Crystal	Space group	Functional	Result
intermetallic ScRh4In3	I4/mmm, No. 139	r²SCAN+rVV10	signed spin polarisation of the current (majority +, minority −) 0.00 %; vF (rms) 5.20 10⁵ m/s; ωp,min over all directions 3.14 eV; product of bulk resistivity and electron mean free path 18.6 10⁻¹⁶ Ω m²; (ρλ)_min (best transport axis) 15.4 10⁻¹⁶ Ω m²; resistivity–mean free path product along the least favorable axis 31.6 10⁻¹⁶ Ω m²
MoGe2 (molybdenum germanide)	Pnma, No. 62	r2SCAN meta-GGA	signed spin polarisation of the current (majority +, minority −) 0.00 %; ωp,min over all directions 1.26 eV; highest Drude plasma frequency along any direction 1.31 eV; product of bulk resistivity and electron mean free path 101.0 10⁻¹⁶ Ω m²; (ρλ)_min (best transport axis) 90.8 10⁻¹⁶ Ω m²; resistivity–mean free path product along the least favorable axis 108.4 10⁻¹⁶ Ω m²
ScGeTe3	P21/m, No. 11	r²SCAN+rVV10	signed spin polarisation of the current (majority +, minority −) 0.00 %; vF (rms) 4.05 10⁵ m/s; ωp,min over all directions 1.05 eV; product of bulk resistivity and electron mean free path 41.2 10⁻¹⁶ Ω m²; (ρλ)_min (best transport axis) 19.4 10⁻¹⁶ Ω m²; resistivity–mean free path product along the least favorable axis 147.6 10⁻¹⁶ Ω m²
intermetallic AuAl	Pnma, No. 62	r2SCAN meta-GGA	signed spin polarisation of the current (majority +, minority −) 0.00 %; ωp,min over all directions 5.36 eV; highest Drude plasma frequency along any direction 7.98 eV; product of bulk resistivity and electron mean free path 13.4 10⁻¹⁶ Ω m²; (ρλ)_min (best transport axis) 9.9 10⁻¹⁶ Ω m²; resistivity–mean free path product along the least favorable axis 18.6 10⁻¹⁶ Ω m²
intermetallic AcAu3	P63/mmc, No. 194	r2SCAN meta-GGA	signed spin polarisation of the current (majority +, minority −) 0.00 %; ωp,min over all directions 2.92 eV; highest Drude plasma frequency along any direction 5.69 eV; product of bulk resistivity and electron mean free path 27.0 10⁻¹⁶ Ω m²; (ρλ)_min (best transport axis) 14.4 10⁻¹⁶ Ω m²; resistivity–mean free path product along the least favorable axis 48.0 10⁻¹⁶ Ω m²
HfSiAs	P4/nmm	r²SCAN+rVV10	signed spin polarisation of the current (majority +, minority −) 0.00 %; vF (rms) 8.15 10⁵ m/s; ωp,min over all directions 2.70 eV; product of bulk resistivity and electron mean free path 14.9 10⁻¹⁶ Ω m²; (ρλ)_min (best transport axis) 11.1 10⁻¹⁶ Ω m²; resistivity–mean free path product along the least favorable axis 48.9 10⁻¹⁶ Ω m²
Hf4N3 (hafnium nitride)	C2/m, No. 12	r2SCAN meta-GGA	signed spin polarisation of the current (majority +, minority −) 0.00 %; ωp,min over all directions 3.43 eV; highest Drude plasma frequency along any direction 4.45 eV; product of bulk resistivity and electron mean free path 15.3 10⁻¹⁶ Ω m²; (ρλ)_min (best transport axis) 12.9 10⁻¹⁶ Ω m²; resistivity–mean free path product along the least favorable axis 20.8 10⁻¹⁶ Ω m²
Ti2Al4C5	R-3m	r2SCAN meta-GGA	signed spin polarisation of the current (majority +, minority −) 0.00 %; ωp,min over all directions 0.77 eV; highest Drude plasma frequency along any direction 3.11 eV; product of bulk resistivity and electron mean free path 32.1 10⁻¹⁶ Ω m²; (ρλ)_min (best transport axis) 22.2 10⁻¹⁶ Ω m²; resistivity–mean free path product along the least favorable axis 287.8 10⁻¹⁶ Ω m²
intermetallic TaNi7	I4/mmm, No. 139	r2SCAN meta-GGA	signed spin polarisation of the current (majority +, minority −) 24 %; ωp,min over all directions 2.47 eV; highest Drude plasma frequency along any direction 3.11 eV; product of bulk resistivity and electron mean free path 12.6 10⁻¹⁶ Ω m²; (ρλ)_min (best transport axis) 11.1 10⁻¹⁶ Ω m²; resistivity–mean free path product along the least favorable axis 17.4 10⁻¹⁶ Ω m²
intermetallic CaNiSn	P21/c, No. 14	r2SCAN meta-GGA	signed spin polarisation of the current (majority +, minority −) 0.00 %; ωp,min over all directions 1.57 eV; highest Drude plasma frequency along any direction 3.25 eV; product of bulk resistivity and electron mean free path 35.0 10⁻¹⁶ Ω m²; (ρλ)_min (best transport axis) 22.4 10⁻¹⁶ Ω m²; resistivity–mean free path product along the least favorable axis 77.9 10⁻¹⁶ Ω m²
Ta2NbSe2S4	Cm, No. 8	r²SCAN+rVV10	signed spin polarisation of the current (majority +, minority −) 0.00 %; vF (rms) 0.90 10⁵ m/s; ωp,min over all directions 0.15 eV; product of bulk resistivity and electron mean free path 277.8 10⁻¹⁶ Ω m²; (ρλ)_min (best transport axis) 143.5 10⁻¹⁶ Ω m²; Drude plasma frequency for E ∥ a 0.58 eV
CaCu4As2 (calcium copper arsenide)	R-3m, No. 166	r2SCAN meta-GGA	signed spin polarisation of the current (majority +, minority −) 0.00 %; ωp,min over all directions 2.99 eV; highest Drude plasma frequency along any direction 3.27 eV; product of bulk resistivity and electron mean free path 30.1 10⁻¹⁶ Ω m²; (ρλ)_min (best transport axis) 28.4 10⁻¹⁶ Ω m²; resistivity–mean free path product along the least favorable axis 34.1 10⁻¹⁶ Ω m²
PtTe2 (platinum telluride)	P-3m1, No. 164	r²SCAN+rVV10	signed spin polarisation of the current (majority +, minority −) 0.00 %; vF (rms) 6.25 10⁵ m/s; ωp,min over all directions 3.94 eV; product of bulk resistivity and electron mean free path 20.0 10⁻¹⁶ Ω m²; (ρλ)_min (best transport axis) 19.8 10⁻¹⁶ Ω m²; resistivity–mean free path product along the least favorable axis 20.2 10⁻¹⁶ Ω m²
Ti3CN2	Immm, No. 71	r2SCAN meta-GGA	signed spin polarisation of the current (majority +, minority −) 0.00 %; ωp,min over all directions 5.44 eV; highest Drude plasma frequency along any direction 6.94 eV; product of bulk resistivity and electron mean free path 8.3 10⁻¹⁶ Ω m²; (ρλ)_min (best transport axis) 7.2 10⁻¹⁶ Ω m²; resistivity–mean free path product along the least favorable axis 10.2 10⁻¹⁶ Ω m²
intermetallic MgPt5Be4	P4/mmm, No. 123	r2SCAN meta-GGA	signed spin polarisation of the current (majority +, minority −) 0.00 %; ωp,min over all directions 6.23 eV; highest Drude plasma frequency along any direction 6.42 eV; product of bulk resistivity and electron mean free path 15.5 10⁻¹⁶ Ω m²; (ρλ)_min (best transport axis) 15.4 10⁻¹⁶ Ω m²; resistivity–mean free path product along the least favorable axis 15.5 10⁻¹⁶ Ω m²
intermetallic Ti5Sn3	P63/mcm, No. 193	r2SCAN meta-GGA	signed spin polarisation of the current (majority +, minority −) 0.00 %; ωp,min over all directions 1.77 eV; highest Drude plasma frequency along any direction 2.58 eV; product of bulk resistivity and electron mean free path 26.8 10⁻¹⁶ Ω m²; (ρλ)_min (best transport axis) 19.0 10⁻¹⁶ Ω m²; resistivity–mean free path product along the least favorable axis 33.9 10⁻¹⁶ Ω m²